Calculated properties

According to PBE, CaGe2 (Cmmm) has an electronic density of states near the Fermi level (within about 0.2 eV) of 0.419 states/eV per atom and a total-energy difference E − E_R-3m of 98.83 meV/atom.

According to PBEsol, hcp La (P63/mmc) (+1.6% biaxial strain in the (0001) plane, other dimensions held) has an electronic density of states near the Fermi level (within about 0.2 eV) of 1.868 states/eV per atom, a strain-induced change in total energy of 3.297 meV/atom and an average in-plane normal stress (+ tensile, − compressive) of 0.901 GPa.

At the LDA level, hexagonal WPCl (P-6m2) shows an electronic density of states near the Fermi level (within about 0.2 eV) of 0.636 states/eV per atom.

At the vdW-DF2 level, rhombohedral Zr2Nb3C2N3 (R3m) (at 12 GPa) shows an electronic density of states near the Fermi level (within about 0.2 eV) of 0.362 states/eV per atom.

According to PBEsol, hexagonal ordered MnSe0.5Te0.5 (P-6m2) (remark: not the ground state) has an electronic density of states near the Fermi level (within about 0.2 eV) of 0.748 states/eV per atom, an average Fermi velocity of 3.391 10⁵ m/s, a degree of spin polarisation around EF of -8.72 % and a largest single-site spin moment (m_max) of 3.591 μB.

According to rSCAN, L12 Ni3Pt has an electronic density of states near the Fermi level (within about 0.2 eV) of 1.264 states/eV per atom, an average Fermi velocity of 2.904 10⁵ m/s, a degree of spin polarisation around EF of -75.70 % and a largest single-site spin moment (m_max) of 0.837 μB.

At the PBEsol level, orthorhombic CoCu2Al3 intermetallic (Fmm2) shows an electronic density of states near the Fermi level (within about 0.2 eV) of 0.494 states/eV per atom.

At the PBE level, tetragonal Sn2SbTaO6 (P4/mmm) (at 8 GPa) shows an electronic density of states near the Fermi level (within about 0.2 eV) of 0.229 states/eV per atom.

At the r2SCAN level, tetragonal SiPb (I-4m2) shows an electronic density of states near the Fermi level (within about 0.2 eV) of 0.453 states/eV per atom and an average Fermi velocity of 12.08 10⁵ m/s.

According to LDA, hcp Mg (+3% biaxial strain in the (10-10) plane) has an electronic density of states near the Fermi level (within about 0.2 eV) of 0.434 states/eV per atom.

At the LDA level, cubic AsTe (Fm-3m) (+1% biaxial strain in the (111) plane) (remark: doubtful) shows an electronic density of states near the Fermi level (within about 0.2 eV) of 0.533 states/eV per atom and an average Fermi velocity of 14.77 10⁵ m/s.

At the PBE+D3(BJ) level, trigonal TiMoSSe3 (P3m1) (on the lattice of WMoSSe3) (remark: doubtful) shows an electronic density of states near the Fermi level (within about 0.2 eV) of 0.280 states/eV per atom.

According to optB88-vdW, WMo3N4 (C2/m) (+3% uniaxial strain along [010]) has an electronic density of states near the Fermi level (within about 0.2 eV) of 0.446 states/eV per atom.

At the LDA level, FeCo2Ni (C2/m) (+3% uniaxial strain along [010], other dimensions held) shows an electronic density of states near the Fermi level (within about 0.2 eV) of 1.133 states/eV per atom, an average Fermi velocity of 2.530 10⁵ m/s, a degree of spin polarisation around EF of -70.19 % and a largest single-site spin moment (m_max) of 2.659 μB.

According to optB88-vdW, trigonal TiMoS2Se2 (P3m1) has an electronic density of states near the Fermi level (within about 0.2 eV) of 0.326 states/eV per atom.

At the rSCAN level, trigonal RhCo intermetallic (P3m1) shows an electronic density of states near the Fermi level (within about 0.2 eV) of 1.159 states/eV per atom, an average Fermi velocity of 3.213 10⁵ m/s, a degree of spin polarisation around EF of -19.48 % and a largest single-site spin moment (m_max) of 2.017 μB.

According to PBE, a 2D slab of ordered Hf0.5Ti0.5Se2 (+4% uniaxial strain along a shortest lattice vector) (remark: doubtful) has an electronic density of states near the Fermi level (within about 0.2 eV) of 0.099 states/eV per atom.

At the PBE level, hexagonal Mo2Ga intermetallic (P6_3/mmc) shows an electronic density of states near the Fermi level (within about 0.2 eV) of 0.863 states/eV per atom, a direction-averaged ωp of 4.402 eV, a basal-plane Drude plasma energy ħω_p of 4.655 eV, an ωp ∥ c of 3.848 eV, a direction-averaged ρλ of 9.871 10⁻¹⁶ Ω m² and a (ρλ)_ab of 8.560 10⁻¹⁶ Ω m².

According to PBE, tetragonal Mn6ZnGe (manganese zinc germanide) (P4/mmm) (remark: not the ground state) has an electronic density of states near the Fermi level (within about 0.2 eV) of 1.205 states/eV per atom, a degree of spin polarisation around EF of 35.69 % and a largest single-site spin moment (m_max) of 2.044 μB.

At the LDA level, cubic BiI (bismuth iodide) (Fm-3m) shows an electronic density of states near the Fermi level (within about 0.2 eV) of 0.847 states/eV per atom and an average Fermi velocity of 10.09 10⁵ m/s.

According to PBEsol, monoclinic PtPdNi2Ge4 (platinum palladium nickel germanide) (Pm) (+2% biaxial strain in the (001) plane, other dimensions held) (remark: doubtful: the average over energy may be far from the value at the Fermi level itself, and can even change the other way) has an electronic density of states near the Fermi level (within about 0.2 eV) of 0.302 states/eV per atom.

At the r2SCAN+SOC level, rhombohedral Zr3CN (R-3) shows an electronic density of states near the Fermi level (within about 0.2 eV) of 0.696 states/eV per atom.

At the PBE+D3(BJ) level, tetragonal WP2 (tungsten phosphide) (I4/mmm) shows an electronic density of states near the Fermi level (within about 0.2 eV) of 0.531 states/eV per atom and an average Fermi velocity of 6.955 10⁵ m/s.

At the r2SCAN level, cubic Ni2WSn intermetallic (Fm-3m) shows an electronic density of states near the Fermi level (within about 0.2 eV) of 1.010 states/eV per atom and an average Fermi velocity of 2.911 10⁵ m/s.

At the PBE level, α-Ti2O3 (+1.5% uniaxial strain along [0001]) (remark: doubtful) shows an electronic density of states near the Fermi level (within about 0.2 eV) of 0.470 states/eV per atom.

According to LDA, cubic ZrC (zirconium carbide) (Fm-3m) (on the lattice of TaC) has an electronic density of states near the Fermi level (within about 0.2 eV) of 0.137 states/eV per atom.

At the rev-vdW-DF2 level, orthorhombic WMo2 intermetallic (Fmmm) (+1% biaxial strain in the (100) plane) shows an electronic density of states near the Fermi level (within about 0.2 eV) of 0.556 states/eV per atom, an average Fermi velocity of 7.604 10⁵ m/s, a strain-induced change in total energy of 5.277 meV/atom and an average in-plane normal stress (+ tensile, − compressive) of 5.301 GPa.

According to PBEsol, Au3In2 (P-3m1) (+1% biaxial strain in the (0001) plane) has an electronic density of states near the Fermi level (within about 0.2 eV) of 0.297 states/eV per atom.

At the revPBE level, cubic Ti6IrAg intermetallic (Pm-3) shows an electronic density of states near the Fermi level (within about 0.2 eV) of 1.301 states/eV per atom.

According to TPSS, tetragonal Pb2TiTaO6 (lead titanium tantalum oxide) (P4/mmm) (-0.5% uniaxial strain along [100]) has an electronic density of states near the Fermi level (within about 0.2 eV) of 0.287 states/eV per atom and a degree of spin polarisation around EF of 24.84 %.

According to LDA, Bi2Te (P4/nmm) (at 0.5 GPa) has an electronic density of states near the Fermi level (within about 0.2 eV) of 0.592 states/eV per atom.

According to PBE+D3(BJ), In2GaS4 (P3m1) has an electronic density of states near the Fermi level (within about 0.2 eV) of 0.425 states/eV per atom.